EAM (force field) run on FeW₃ (Fm3̄m, No. 225) finished: polycrystalline longitudinal elastic wave velocity vl = 4.984 km/s, transverse wave speed cT in a polycrystalline solid = 2.723 km/s, Debye characteristic temperature from elastic data = 367.6 K
MACE-MPA-0 (machine-learned potential) run on ordered InSb₀.₂₅P₀.₇₅ (P4̄3m, No. 215) finished: polycrystalline longitudinal elastic wave velocity vl = 4.301 km/s, transverse wave speed cT in a polycrystalline solid = 2.189 km/s, Debye characteristic temperature from elastic data = 238.1 K
MACE-MPA-0 (machine-learned potential) run on TiNb₃ (Fm3̄m, No. 225) finished: polycrystalline longitudinal elastic wave velocity vl = 4.346 km/s, transverse wave speed cT in a polycrystalline solid = 0.936 km/s, Debye characteristic temperature from elastic data = 121.5 K; vs experiment: Ti0.25Nb0.75 (alloy, Im-3m): Debye temperature = 265 K (calorimetric, low-temperature specific heat)
MACE-MPA-0 (machine-learned potential) run on CoAl₁₂ (Im3̄, No. 204) finished: polycrystalline longitudinal elastic wave velocity vl = 6.430 km/s, transverse wave speed cT in a polycrystalline solid = 3.334 km/s, Debye characteristic temperature from elastic data = 441.8 K
PET-MAD-S 1.6 (machine-learned potential) run on Ga₂Al₁₀As₇PSb₄ (Cm, No. 8) finished: polycrystalline longitudinal elastic wave velocity vl = 5.180 km/s, transverse wave speed cT in a polycrystalline solid = 2.937 km/s, Debye characteristic temperature from elastic data = 333.3 K
GGA-PBEsol run on Mg₈HfZr₃Pb₄ (I4/mmm, No. 139) finished: polycrystalline longitudinal elastic wave velocity vl = 4.266 km/s, transverse wave speed cT in a polycrystalline solid = 2.541 km/s, Debye characteristic temperature from elastic data = 300.9 K
GGA-PBEsol run on LaY₂Ga₆ (R3̄m, No. 166) finished: polycrystalline longitudinal elastic wave velocity vl = 4.941 km/s, transverse wave speed cT in a polycrystalline solid = 3.006 km/s, Debye characteristic temperature from elastic data = 357.3 K
PET-OMAD-S+D3(BJ) (machine-learned potential) run on Al₄GaP₂As₃ (Cm, No. 8) finished: polycrystalline longitudinal elastic wave velocity vl = 5.972 km/s, transverse wave speed cT in a polycrystalline solid = 3.267 km/s, Debye characteristic temperature from elastic data = 391.7 K